{"compound": "Ba2AgIn4Sn3", "space_group": "P-4m2", "method": "DFT-r2SCAN", "Fermi-level density of states g(E_F) in the presence of SOC [per eV per atom]": 0.37}
{"compound": "SrAg2SiSeS3", "space_group": "P1", "method": "DFT-r2SCAN", "bulk modulus K [GPa]": 48}